Computed values

At the HSE06 on r2SCAN geometries level, an O atom (bonded to 1 In, 1 Ga and 1 Zn; 2.80 Å from the defect) at an O vacancy holding one H (charge -1; as H on metal; the missing O was bonded to 1 In, 1 Ga and 1 Zn; nearest metals Ga at 1.4 Å, In at 1.7 Å, Zn at 2.2 Å, Zn at 3.3 Å and In at 3.5 Å) in InGaZnO4 with an amorphous structure (remark: such values missed their lab check; a learned potential made the glass; metals trap two of the electrons, and in HSE06 such forms are almost never as stable as charge +1) shows a quadrupole coupling C_Q of ¹⁷O of 5.09 MHz.